Computed values

crystal  symmetry  case  observed  theory  remark  result
cubic perovskite barium metaplumbate  -  -  -  DFT-r2SCAN  doubtful  density of states within about 0.2 eV of the Fermi level 0.091 states/eV per atom
Pt3PdSi4  Pm  [001], [100] shear strain component = +1.2%  -  WC  -  density of states within about 0.2 eV of the Fermi level 0.232 states/eV per atom
MnPd2Sb  Fm-3m  lattice fixed to that of MnCo2Sb  -  PW91  -  density of states within about 0.2 eV of the Fermi level 0.404 states/eV per atom; mean Fermi velocity 5.885 10⁵ m/s; spin polarisation near the Fermi level -12.23 %; largest spin moment on one atom 3.592 μB
NbMoS3Se  P3m1  under an applied pressure of 1.5 GPa  -  r2SCAN+D3(BJ)  -  density of states within about 0.2 eV of the Fermi level 0.436 states/eV per atom
SbTe4  P4/mcc  -2.25% biaxial strain in the (001) plane  -  DFT-PBE  doubtful  density of states within about 0.2 eV of the Fermi level 0.292 states/eV per atom; energy relative to the unstrained cell 9.209 meV/atom
Sn3Ge4Si3  Cm  -1% (001) biaxial strain  -  DFT-PBEsol  -  density of states within about 0.2 eV of the Fermi level 0.094 states/eV per atom; energy relative to the unstrained cell 2.058 meV/atom; mean in-plane stress, positive in tension -1.227 GPa
Tl3Mg  P63/mmc  uniaxial strain ∥ [11-20]: +3%, transverse dimensions constant  -  DFT-r2SCAN  doubtful  density of states within about 0.2 eV of the Fermi level 0.424 states/eV per atom
Zr4CN3  Cmmm  +1.5% biaxial strain in the (001) plane  -  DFT-PBEsol  -  density of states within about 0.2 eV of the Fermi level 0.289 states/eV per atom
PtNiS2  Pmmm  -  -  SCAN  -  density of states within about 0.2 eV of the Fermi level 0.115 states/eV per atom
NbW3  Cmmm  -  -  DFT-PBEsol  -  density of states within about 0.2 eV of the Fermi level 0.398 states/eV per atom; mean Fermi velocity 7.469 10⁵ m/s
Ba2TiPbO6  P4/mmm  -  -  DFT-PBE  -  density of states within about 0.2 eV of the Fermi level 0.054 states/eV per atom
V2CoAu  P4/mmm  -  -  DFT-PBE  -  density of states within about 0.2 eV of the Fermi level 1.396 states/eV per atom; mean Fermi velocity 2.370 10⁵ m/s
LaNiGa2  Cmmm  +2.25% equibiaxial strain in (001), other strain components zero  -  DFT (LDA)  -  density of states within about 0.2 eV of the Fermi level 0.709 states/eV per atom; energy relative to the unstrained cell 12.79 meV/atom; mean in-plane stress, positive in tension 4.946 GPa
VTaSe4  Cmmm  [001] axis strained uniaxially by +0.75%  -  DFT-PBE  -  density of states within about 0.2 eV of the Fermi level 0.690 states/eV per atom; spin polarisation near the Fermi level 74.76 %; largest spin moment on one atom 1.618 μB; energy relative to the unstrained cell 0.198 meV/atom; uniaxial stress, positive in tension 0.455 GPa
IrPd3Si4  Pm  -  -  DFT-PBEsol  -  density of states within about 0.2 eV of the Fermi level 0.222 states/eV per atom
A15 Nb3Ir  -  +2.4% (001) biaxial strain  -  PBE+SOC  doubtful: the k-mesh, or the interpolation on it, may be too coarse  density of states within about 0.2 eV of the Fermi level 0.715 states/eV per atom
HfZrC2  P4/mmm  -  -  DFT-PBE  -  density of states within about 0.2 eV of the Fermi level 0.141 states/eV per atom
nickeline (nickel arsenide)  P63/mmc  -  -  DFT-PBEsol  -  density of states within about 0.2 eV of the Fermi level 0.601 states/eV per atom; mean Fermi velocity 5.236 10⁵ m/s
HfMoC2  P4/mmm  lattice fixed to that of TaMoC2  -  DFT (LDA)  -  density of states within about 0.2 eV of the Fermi level 0.380 states/eV per atom; mean Fermi velocity 6.864 10⁵ m/s
anti-CdI2-type ditungsten carbide  -  -  -  LDA (VWN)  -  density of states within about 0.2 eV of the Fermi level 0.472 states/eV per atom; mean Fermi velocity 6.803 10⁵ m/s
TlBiS2  P-6m2  -  -  DFT-PBEsol  -  density of states within about 0.2 eV of the Fermi level 0.267 states/eV per atom; mean Fermi velocity 3.552 10⁵ m/s
In4NPAs2  R3m  -  -  DFT-r2SCAN  -  density of states within about 0.2 eV of the Fermi level 0.078 states/eV per atom
Hf2TiC3  Immm  on the lattice of Hf2ZrC3  -  DFT-PBEsol  -  density of states within about 0.2 eV of the Fermi level 0.152 states/eV per atom; Drude plasma energy (mean over directions) 3.440 eV; resistivity times mean free path, ρλ (mean over directions) 26.64 10⁻¹⁶ Ω m²
gold (Au)  -  -  shear modulus 27 GPa (fcc), Young's modulus 80 GPa, C12 162.8 GPa (A1, single crystal, 298 K, adiabatic), C44 42 GPa (fcc)  DFT-PBEsol  -  density of states within about 0.2 eV of the Fermi level 0.283 states/eV per atom; mean Fermi velocity 13.38 10⁵ m/s; shear modulus (Hill average) 24.59 GPa; Young's modulus (Hill average) 70.50 GPa; elastic constant C12 168.0 GPa; elastic constant C44 36.62 GPa